HSE06+BSE gives Li2LaAlO4 (#121) (+2.4% equibiaxial strain in (110)) (remark: doubtful) a binding energy of the lowest Q = 0 exciton of 0.980 eV, an excitation energy of the lowest-lying bright excitonic state of 5.724 eV and a refractive index n at 589 nm with electron-hole interaction of 1.965.

HSE06+BSE predicts that Mg5Zn2O7 (I4/mmm) (at 2.5 GPa) has a binding energy of the lowest Q = 0 exciton of 0.529 eV, an excitation energy of the lowest-lying bright excitonic state of 5.042 eV and a refractive index n at 589 nm with electron-hole interaction of 1.848.

G0W0+BSE gives SrC2 (C2/m) (on the lattice of CaC2) a binding energy of the lowest Q = 0 exciton of 0.581 eV and a refractive index n at 589 nm with electron-hole interaction of 2.053.

HSE06+BSE predicts that potassium tantalate (#148) has a binding energy of the lowest Q = 0 exciton of 1.478 eV, an excitation energy of the lowest-lying bright excitonic state of 4.874 eV and a refractive index n at 589 nm with electron-hole interaction of 1.971. Measurements on KTaO3 (Pm-3m) find a refractive index of 2.216 (single crystal).

HSE06+BSE gives CsLaMo2O8 (#164) (remark: doubtful) a binding energy of the lowest Q = 0 exciton of 2.534 eV, an excitation energy of the lowest-lying bright excitonic state of 4.219 eV and a refractive index n at 589 nm with electron-hole interaction of 1.811.

HSE06+BSE gives Mg3ZnO4 (#166) a binding energy of the lowest Q = 0 exciton of 0.536 eV and a refractive index n at 589 nm with electron-hole interaction of 1.884.

HSE06+BSE predicts that LiLa2O3H (Immm) (remark: doubtful) has a binding energy of the lowest Q = 0 exciton of 0.407 eV and a refractive index n at 589 nm with electron-hole interaction of 2.261.

HSE06+BSE predicts that Na3SeO4F (P-43m) has a binding energy of the lowest Q = 0 exciton of 2.627 eV, an excitation energy of the lowest-lying bright excitonic state of 5.047 eV and a refractive index n at 589 nm with electron-hole interaction of 1.628.